{"formula": "(101) face of α-cristobalite (SiO2) bearing 4.9 single silanols (≡Si–OH) per square nanometre", "case": "reaction Ge-O-H* + InMe3 → Ge-O-InMe2* + CH4 (next cycle's ligand exchange; following O-H* + GeCl4 → O-GeCl3* + HCl and then O-GeCl3* + H2O → O-GeCl2(OH)* + HCl and then O-GeCl2(OH)* + H2O → O-GeCl(OH)2* + HCl and then O-GeCl(OH)2* + H2O → O-Ge(OH)3* + HCl; the grafted Ge is bonded to one O of the surface), 1.63 nm² supercell", "xc": "r2SCAN+rVV10", "remark": "not checked against measurements", "reactant adsorption energy (negative if bound) [eV]": -0.91, "reaction energy from separated reactants to separated products [eV]": -1.67, "net energy change from isolated reactants to isolated products at the most favorable site examined [eV]": -1.88, "reaction energy from isolated reactants to adsorbed products (before desorption) [eV]": -1.83, "desorption energy of the gas-phase product [eV]": 0.16}
{"formula": "otherwise H-saturated Ge(110)", "case": "reaction AlCl3(g) → AlCl2* + Cl* (dissociative adsorption) at two bonded surface atoms (bare Ge and bare Ge), 1.36 nm² surface cell", "xc": "rev-vdW-DF2//r2SCAN+rVV10", "remark": "not checked against measurements", "adsorption energy before reaction (negative if bound) [eV]": -1.26, "reaction energy relative to the separated reactants [eV]": -1.02}
{"formula": "hydroxylated m-HfO2(-111), OH_t = 2.3 nm⁻² and OH_br = 2.3 nm⁻² (t = terminal, br = bridging)", "case": "reaction O-H* + InMe3 → O-InMe2* + CH4 (first ligand exchange), 1.31 nm² surface cell", "xc": "RPBE//r2SCAN+rVV10", "remark": "not checked against measurements", "adsorption energy before reaction (negative if bound) [eV]": 0.33, "reaction energy from separated reactants to separated products [eV]": -0.88, "reaction energy for the lowest-energy site found, between separated reactants and separated products [eV]": -1.37, "reaction energy from separated reactants to adsorbed products, before desorption [eV]": -0.66, "desorption energy of the gaseous product [eV]": -0.22}
{"formula": "bare rutile TiO2(110)", "case": "reaction H2O → OH* + H* (dissociative adsorption), 1.15 nm² cell", "xc": "r2SCAN+rVV10", "remark": "not checked against measurements; sensitive to the slab's thickness", "adsorption energy before reaction (negative if bound) [eV]": -1.13, "reaction energy relative to the separated reactants [eV]": -1.24}
{"formula": "Ge(001)-(2×1)-Cl surface", "case": "reaction AsH3(g) + Cl* → AsH2* + HCl(g) (exchange with a surface group; the two bonds swap partners) at a surface Sn atom next to Ge, 2.56 nm² surface cell", "xc": "RPBE//r2SCAN+rVV10", "remark": "not checked against measurements", "adsorption energy before reaction (negative if bound) [eV]": 0.39, "reaction energy from separated reactants to separated products [eV]": -0.01, "reaction energy from separated reactants to adsorbed products, before desorption [eV]": 0.64, "desorption energy of the gaseous product [eV]": -0.66}
{"formula": "otherwise H-covered Ge(001)-2×1", "case": "reaction Si2H6(g) → SiH3* + SiH3* (dissociative adsorption; SiH3 goes to the Ge atom and SiH3 to the Ga atom) at the two atoms of one dimer (bare Ge and bare Ga), 2.56 nm² cell", "xc": "r2SCAN+rVV10", "remark": "not checked against measurements", "adsorption energy before reaction (negative if bound) [eV]": -0.44, "reaction energy relative to the separated reactants [eV]": -1.14}
{"formula": "F/NH-terminated β-Si3N4(0001) (6.0 F/nm², 6.0 NH/nm²)", "case": "etch step (*N)SiF3 + COF2(g) → *N(COF) + SiF4(g) (COF2 breaking the last Si-N back bond; once the site has reacted with 2 HF), 1.50 nm² surface cell", "xc": "HSE06-D3(BJ)//r2SCAN+rVV10", "remark": "not checked against measurements", "reactant adsorption energy (negative if bound) [eV]": -0.33, "reaction energy from separated reactants to separated products [eV]": -0.74, "net energy change from separated reactants to separated products at the best site located [eV]": -0.97, "reaction energy from separated reactants to adsorbed products [eV]": -1.05}
{"formula": "silicon (100) surface in the 2×1 reconstruction with one hydrogen atom at each end of every dimer", "case": "etch step (*Si)2(*SiH)Si• + PF5(g) → (*Si)2(*SiH)SiF + PF4(g) (the dangling bond taking F from PF5), 1.18 nm² surface cell", "xc": "RPBE//r2SCAN+rVV10", "remark": "not checked against measurements", "reactant adsorption energy (negative if bound) [eV]": 0.23}
{"formula": "bare GaN(10-10)", "case": "reaction SiH3(NiPr2) → SiH3* + NiPr2* (dissociative adsorption), 0.99 nm² supercell", "xc": "r2SCAN+rVV10", "remark": "not checked against measurements", "reactant adsorption energy (negative if bound) [eV]": -1.43}
{"formula": "MgCl2 (10-14) surface", "case": "ligand transfer Cl* + Si(CH3)3(NMe2) → NMe2* + SiCl(CH3)3, which hands NMe2 to a top Mg atom (originally bonded to 5 Cl), 1.56 nm² surface cell", "xc": "r2SCAN+rVV10", "remark": "not checked against measurements", "adsorption energy before reaction (negative if bound) [eV]": -1.05, "reaction energy from the separated reactants to the separated products [eV]": 0.43, "reaction energy from the separated reactants to the adsorbed products, before desorption [eV]": 1.11}
{"formula": "bare GaSb(110)", "case": "reaction Ga(C2H5)3(g) → Ga(C2H5)2* + C2H5* (dissociative adsorption; Ga(C2H5)2 goes to the Sb atom and C2H5 to the Ga atom) at two bonded surface atoms (bare Ga and bare Sb), 1.58 nm² surface cell", "xc": "rev-vdW-DF2//r2SCAN+rVV10", "remark": "not checked against measurements", "adsorption energy before reaction (negative if bound) [eV]": -0.97, "reaction energy relative to the separated reactants [eV]": -1.18}
{"formula": "GaF3(01-12) at its fivefold site", "case": "ligand transfer F* + AlCl(CH3)2 → Cl* + AlF(CH3)2, which hands Cl to a top Ga atom (originally bonded to 5 F; already with 2 Cl in place of as many F), 2.01 nm² cell", "xc": "rev-vdW-DF2//r2SCAN+rVV10", "remark": "not checked against measurements", "adsorption energy before reaction (negative if bound) [eV]": -2.01}